Calculated properties

compound  space group  system  method  remark  result
Y2BiO2  No. 139  (001) surface plane, terminated by a half-occupied layer of Bi, with Y beneath  DFT-r2SCAN  -  direction-averaged surface stress (tensile positive) -0.1 N/m
Sr(GdxY1−x)2O4 (x = 0.875)  No. 62  random-alloy phase  DFT-HSE06  -  calculated electronic band gap 5.07 eV
MnFeAl2  No. 139  (112) surface plane, MnFeAl2-terminated, with MnFeAl2 beneath  DFT-r2SCAN  -  local magnetic moment of the topmost Fe atoms 2.68 Bohr magnetons; local magnetic moment of the topmost Mn atoms 3.73 Bohr magnetons
K2SmP2S7  No. 5  (20-1) surface plane, S-terminated, with SmS3 beneath, from the bulk band edges  r²SCAN+rVV10  4f levels left out  valence band maximum below the vacuum level 5.72 eV
CuAsO3  No. 148  (0001) surface plane, terminated by a half-occupied layer of As, with 3 O beneath  DFT-r2SCAN  -  direction-averaged surface stress (tensile positive) 0.4 N/m
BiCoSe  No. 198  v_Bi, in the growth limit that most favours this defect  r²SCAN with HSE06 band edges  -  charge-state +3 formation energy (E_F at the VB maximum) 0.94 eV; charge-state +2 formation energy (E_F at the VB maximum) 1.16 eV
t-HfO2  -  Hf_i  DFT-HSE06  further charges may be stable  (4+/3+) CTL above the VBM 4.18 eV; (4+/3+) CTL below the CBM 2.19 eV; (3+/2+) CTL above the VBM 4.34 eV; (3+/2+) CTL below the CBM 2.03 eV; (2+/+) CTL above the VBM 4.76 eV; (2+/+) CTL below the CBM 1.61 eV
K2CuP4O12  No. 9  (010) surface plane, terminated by 2 O, with 2 P beneath  DFT-r2SCAN  -  local magnetic moment of the topmost Cu atoms 0.65 Bohr magnetons
InGaZnO4  No. 10  v_In–Zn_Ga center, ordered arrangement of the alloy atoms  DFT-HSE06  Zn_Ga–v_In can rearrange into a lower defect  metastable (2-/3-) CTL above the VBM 1.45 eV; metastable (2-/3-) CTL below the CBM 1.53 eV
PbUO2(SeO3)2  No. 26  H_i  DD-RSH-CAM  -  (+/0) CTL above the VBM 1.94 eV; (+/0) CTL below the CBM 3.44 eV
Na5Hf2F13  No. 12  Nb_Hf  DFT-HSE06  -  (+/0) CTL above the VBM 5.01 eV; (+/0) CTL below the CBM 4.01 eV; (0/-) CTL above the VBM 6.86 eV; (0/-) CTL below the CBM 2.16 eV
orthorhombic SiSe2  -  (010) surface plane, Se-terminated, with Si beneath, from the bulk band edges  DFT-HSE06  -  valence band maximum below the vacuum level 6.23 eV
Cs2Mo3As3  No. 187  (10-10) surface plane, terminated by 2 Cs, with As beneath  r²SCAN+rVV10  -  workfunction 1.74 eV
PtP2S6  C2  As on S's site, site 4c at 0.24 0.16 0.24  DFT-HSE06  -  (+/0) CTL above the VBM 0.47 eV; (+/0) CTL below the CBM 1.44 eV
Ba2NH  R-3m  Na on Ba's site  DFT-HSE06  further charges may be stable  (2+/-) CTL above the VBM 1.13 eV; (2+/-) CTL below the CBM 0.85 eV
AgCuAl2Te4  I-42m  Co on Cu's site  DFT-HSE06  -  (+/0) CTL above the VBM 0.56 eV; (+/0) CTL below the CBM 0.93 eV